Calculated properties

LAK on r²SCAN geometries predicts that an In atom (neighbours O at 2.08, 2.12, 2.21, 2.24, 2.28 and 2.31 Å; nearest metal In at 3.17 Å; 5.89 Å from the defect) at an O vacancy holding one H (charge 0; as H on metal; the missing O was bonded to 1 In, 1 Ga and 2 Zn; nearest metals Ga at 1.8 Å, Zn at 2.1 Å, In at 2.4 Å, Zn at 2.6 Å and Ga at 2.6 Å) in amorphous InGaZnO4 (cooled at 270 K/ps) (remark: not checked against measurements; a learned potential made the glass; the isotropic part lacks core polarization; this form is never the stable one in HSE06) has a ¹¹⁵In isotropic hyperfine coupling constant of 43.8 MHz, a principal hyperfine parameter A<sub>ii</sub> of ¹¹⁵In (smallest in magnitude) of 42.0 MHz, a ¹¹⁵In hyperfine coupling tensor principal component (intermediate in magnitude) of 42.4 MHz and a ¹¹⁵In hyperfine interaction along the principal axis of strongest coupling of 47.0 MHz.